{"formula": "α-cristobalite SiO2(101) with 4.9 single silanols per nm²", "case": "band of the O-H stretch of weakly hydrogen-bonded OH bonded to Si (the lower in wavenumber of 2 such; 2 modes per cell) at the reacting site before the step O-SiMe3* + Sn(NMe2)4 → O-Sn(NMe2)3* + SiMe3(NMe2) (earlier: SiMe3(NMe2) binds at O-H and loses NMe2 as HNMe2), 1.6 nm² cell", "xc": "rev-vdW-DF2", "remark": "such values missed their lab check in r2SCAN+rVV10", "intensity-weighted band centre (harmonic) [cm⁻¹]": 3538}